First-principles data

HSE06-D3(BJ)//r2SCAN+rVV10 run on (111)-oriented silicon in which every top surface atom carries one H atom, etch step (*Si)SiH2Cl + HCl(g) → *SiH + SiH2Cl2(g) (HCl breaking the last Si-Si back bond), computational cell spanning 1.15 nm² in the surface plane (remark: its k-points omit Γ, so the gap may be too wide) finished: lowest unoccupied energy level of the slab relative to vacuum after the reaction step and removal of any gaseous product = -3.42 eV